cubic CdSe(100) with an AlSb(100) overlayer, lattice match 3 / hybrid DFT (HSE06) (remark: this method missed its lab check) / Ec(AlSb) - Ec(CdSe) 1.11 eV
Fd-3m Ge(100) on Fd-3m Si(100), fit 2 / r2SCAN+rVV10 with HSE06 band edges (remark: this method missed its lab check) / Ec(Ge) - Ec(Si) 0.38 eV; vs experiment: the interface of Si with Ge: conduction band offset = 0.05 eV (in size, (001) face, Ge deposited by CVD on (001) Si, probably not pseudomorphic, reverse-bias capacitance)